Fe-Ni compound Fe4Ni [#12], +3% (100) biaxial strain by PBEsol -> electronic DOS g(E_F) 0.880 states/eV per atom, spin polarization near the Fermi level -63.28 %, largest on-site spin moment 2.588 μ_B
CaLuAl4Ge4 [P2/m] by PBE -> electronic density of states near the Fermi level (within about 0.2 eV) 0.203 states/eV per atom
Ni6TaGe3Si3 [#187] by SCAN (remark: doubtful: it includes the strain energy of another functional's geometry) -> E_f -0.36 eV per atom
Mn-Co compound MnCo3 [#187] by LDA (remark: doubtful) -> cell volume per atom 9.8 A^3/atom